Simulation summary

| Compound | Case | Method | Remark | Effective correlation energy U_eff at q = +1 [eV] | Effective correlation energy U_eff at q = 0 [eV] | Effective correlation energy U_eff at q = -1 [eV] |
|---|---|---|---|---|---|---|
| non-crystalline Si2N2O | C_i, arithmetic mean over sites | HSE06 | this method failed its lab check in oxides; a learned potential made the glass | -0.58 | 2.01 | 0.34 |